First-principles data

Formula & Symmetry & System & Functional & Lowest zone-center optical phonon frequency (negative if imaginary) [cm^-1] \\
\hline
ordered Ge$_{0.5}$Si$_{5.5}$C & R3m, no. 160 & uniaxial ε_[0001] = -2.4%, ε$_⊥$ = 0 & DFT (PBEsol) & 53.76 \\
calcium copper gold oxide Ca$_2$CuAuO$_4$ & P4/mmm, no. 123 & - & HISS & -76.52 \\
Pb2Mg2SeSTe2 & Pm & - & DFT (PBEsol) & 36.78 \\
beta-As2Te3 & R-3m & +0.8% biaxial strain in the (0001) plane & DFT (LDA) & 44.96 \\